* 4H-silicon carbide(10-10) slab, 8.1 Å film, hydrogen-capped: PBE excess energy per unit surface area vs. the bulk and free H2 molecules -0.092 J m-2
* ordered Si0.5Ge0.5(11-20) slab [R-3m], 5.9 Å film, hydrogen-capped: PBEsol excess energy per unit surface area vs. the bulk and free H2 molecules 0.251 J m-2